TiN in Fm-3m, in shear on (110) along [001], other stresses relaxed by r2SCAN meta-GGA (remark: past the first instability in r2SCAN) => lowest phonon frequency on a small supercell's q-grid at shear strain γ = 31.5% (zone-center acoustic modes omitted, negative for an unstable mode) -2.65 THz, lowest phonon frequency on a small supercell's q-grid at shear strain γ = 35% (zone-center acoustic modes omitted, negative for an unstable mode) -4.33 THz
Si(110) with a single hydrogen atom chemisorbed on each first-layer silicon atom, etch step (*Si)(*SiH)2SiH + HF(g) + H2O(g) → (*Si)(*SiH)SiHF + *SiH2 + H2O(g) (HF breaking the Si-Si chain bond, with H2O as the proton's relay), 1.25 nm² surface cell by r2SCAN+rVV10 => r(Si–F) (newly formed bond, product) 1.62 angstrom, r(Si–H) (newly formed bond, product) 1.48 angstrom
non-crystalline In–Ga–Zn oxide with [In]:[Ga]:[Zn] = 3:1:1, O atom (bonded to 3 In and 1 Zn; 3.29 Å from the defect) at an O vacancy (charge 0; the missing O was bonded to 2 In and 2 Zn; nearest metals In at 1.8 Å, Zn at 2.0 Å, Zn at 2.1 Å, In at 2.4 Å and Zn at 3.2 Å) by r2SCAN meta-GGA (remark: such values missed their lab check; a learned potential made the glass) => ¹⁷O NMR quadrupolar coupling parameter C_Q -2.23 MHz, quadrupolar asymmetry parameter η_Q 0.89
gaseous trichloro(propyl)silane (Si(nPr)Cl3), Si atom (bonded to C and 3 Cl), one molecule in free space by r2SCAN+rVV10 => internuclear distance of the silicon-carbon bond 1.85 angstrom, internuclear distance of the silicon-chlorine bond 2.04 angstrom
amorphous In₂O₃, In atom (bonded to 6 O; 2.82 Å from the defect) at interstitial H (charge -1; as a hydroxyl; nearest metals In at 2.7 Å, In at 2.8 Å, In at 2.9 Å, In at 3.0 Å and In at 3.1 Å) by HSE06 on r2SCAN geometries (remark: such values missed their lab check, which had only other elements; a learned potential made the glass; it may ionize in a larger cell; metals trap two of the electrons, and in HSE06 such forms are almost never as stable as charge +1) => nuclear quadrupole interaction constant C_Q(¹¹⁵In) -306 MHz
the gas-phase reaction SiF3(OAc) → SiF3 + OAc by a collision-limit estimate on ωB97M(2)//PBE0-D3(BJ) (remark: not checked against measurements) => log10 of an upper bound on the high-pressure rate constant in s⁻¹ at 200 °C -38.1, log10 of an upper bound on the high-pressure rate constant in s⁻¹ at 300 °C -28.0, log10 of an upper bound on the high-pressure rate constant in s⁻¹ at 400 °C -20.9
aqueous oxidation of the Si-Si bond of Si(SiH3)(PH2)(OH)-SiH3 (a cluster model of silicon with phosphorus) by H2O2, 3 additional explicit water molecules, 1 M etchant, stepwise oxidation, alternative to the lowest pathway found by ωB97M-V/C-PCM//B3LYP-D4 (remark: this method missed its lab check) => Gibbs energy of activation at 25 °C taken as the largest increase from the reactants or any preceding minimum 118.7 kJ mol⁻¹
SiOCH, modeled as methylated amorphous SiO₂ with 2.8 Si-CH₃ and 1.4 OH per nm², reaction [C3H8Si]H* + RuO4 → [C3H8Si]ORuO2(OH)* at a full inhibitor layer of (dimethylamino)trimethylsilane (bound by SiMe3(NMe2) + H* → SiC3H9* + C2H7N; 0.7 per nm²), lateral cell area 1.45 nm², under 10 Pa of gas by transition-state theory on r2SCAN+rVV10 (remark: not checked against measurements; an unconfirmed saddle; one patch of a glass that a learned potential made; the slab may have a lower form; with estimated vibrations) => activation energy of the reaction from the adsorbed state, from the local Arrhenius slope at 250 °C 1.24 eV, log10 of the forward prefactor in s⁻¹ at 250 °C, with the adsorbed state as the initial state 11.7, log k (base 10, k in s⁻¹) for the surface reaction from the adsorbed state at 250 °C -0.2, log10 of the back-reaction rate constant in s⁻¹ at 250 °C -1.1, base-10 logarithm of the per-site forward rate in s⁻¹ at 250 °C, assuming no reverse reaction -6.7
clean monoclinic HfO₂(1̄11) surface, C atom (in C2H3O2; bonded to 3 H and C) of reacted acetic acid (split into C2H3O2 (on Hf) and H (on O)), coverage 0.76 × 10¹⁴ cm⁻² by r2SCAN on r2SCAN+rVV10 geometries (remark: other products may be lower) => ground-state Bader charge of C -0.01 e, Bader charge on core-ionised C, counting the hole's positive charge -1.12 e, gain in QTAIM electron population of the adsorbate due to the core hole (exaggerates the charge transfer) 0.15
dissociation of an isolated S₂Cl₂ molecule into SSCl and Cl⁻ upon capture of a free electron, parent molecule: disulfur dichloride by r2SCAN-D4//ωB97X-D3(BJ) (remark: not checked against measurements) => thermochemical reaction threshold ΔE(0 K) -1.44 eV
non-crystalline In–Ga–Zn oxide with [In]:[Ga]:[Zn] = 1:1:2, O atom (bonded to 1 In and 3 Zn; 3.59 Å from the defect) at an O vacancy holding one H (charge +1; as H on metal; the missing O was bonded to 1 In, 1 Ga and 2 Zn; nearest metals Zn at 1.9 Å, Ga at 1.9 Å, In at 2.2 Å, Zn at 2.4 Å and In at 3.4 Å) by HSE06 on r2SCAN geometries (remark: such values missed their lab check; a learned potential made the glass) => ¹⁷O NMR quadrupolar coupling parameter C_Q 1.78 MHz
β-Si3N4(0001) with 6.0 NH2 and 6.0 NH per nm², band of the antisymmetric N-H stretch of weakly hydrogen-bonded NH2 bonded to Si (5 modes per cell) at the reacting site before the step N-H* + Hf(NMe2)4 → N-Hf(NMe2)3* + HNMe2, 1.5 nm² cell by r2SCAN+rVV10 (remark: such values missed their lab check in r2SCAN+rVV10; rough for a hydrogen-bonded group) => fundamental frequency in the Morse oscillator model 3442 cm^-1
non-crystalline In–Ga–Zn oxide with [In]:[Ga]:[Zn] = 1:3:2, O atom (bonded to 1 In and 3 Zn; 3.01 Å from the defect) at interstitial H (charge -1; as H on metal; nearest metals Ga at 1.6 Å, Ga at 2.5 Å, Zn at 2.8 Å, Zn at 2.9 Å and Zn at 3.4 Å) by LAK on r2SCAN geometries (remark: such values missed their lab check; a learned potential made the glass; usually not the lowest form at this charge; includes a lasting rearrangement of the glass) => ¹⁷O NMR quadrupolar coupling parameter C_Q -2.73 MHz
gaseous HfOF2⁻, doublet, anion of: difluorooxohafnium by ωB97X-D3(BJ) => harmonic wavenumber of normal mode 1 of 6 in order of increasing frequency 123 cm^-1, harmonic wavenumber of normal mode 2 of 6 in order of increasing frequency 170 cm^-1, harmonic wavenumber of normal mode 3 of 6 in order of increasing frequency 217 cm^-1, harmonic wavenumber of normal mode 4 of 6 in order of increasing frequency 538 cm^-1, harmonic wavenumber of normal mode 5 of 6 in order of increasing frequency 543 cm^-1, harmonic wavenumber of normal mode 6 of 6 in order of increasing frequency 874 cm^-1
surface reaction CCHCH₂CCCH₂CHC(ads) + O(ads) → CCHCH₂CCCHCHC(ads) + OH(ads) on Rh(211) by harmonic transition-state theory on optB88-vdW//rev-vdW-DF2 (remark: the same calculation in rev-vdW-DF2 missed its lab check on barriers) => log10 of the forward reaction rate per site in s⁻¹ at unit coverages and 200 °C 4.0, log10 of the forward reaction rate per site in s⁻¹ at unit coverages and 300 °C 5.6, log10 of the forward reaction rate per site in s⁻¹ at unit coverages and 400 °C 6.7, log10 of the reverse rate constant in s⁻¹ at 300 °C, per site at unit coverages 0.1
Co–Te pair (neutral atoms, isolated), positive sign corresponds to δ+ on Te, lowest electronic state obtained by scalar-relativistic r2SCAN => electric dipole moment μ(r = 2.2 Å) -3.55 D